Simulation summary

At the PBEsol on r2SCAN geometries level, the recoil ejection of F from the surface of (OH + H)/Si(100)-(2×1) (one pair per dimer, all OH on one side of the row, then OH → F at 1.7 nm⁻²) (T = 0 K, cell area A = 1.18 nm², outward recoil ⊥ surface, F bound to 1 surface Si, height −0.66 Å relative to the topmost atom) (remark: the same calculation in r2SCAN missed its lab check on differences between elements' cohesive energies) shows an E$_{removal}$ (neutral F to infinite separation, unrelaxed) of 6.16 eV.